DFT results

DFT-PBEsol run on Si4Se5O (space group C2/m) finished: average nearest-neighbor distance at the 6-coordinate O site = 2.467 Å
DFT-PBEsol run on Li2UO3 (space group C2/m) finished: average nearest-neighbor distance at the 6-coordinate O site = 2.256 Å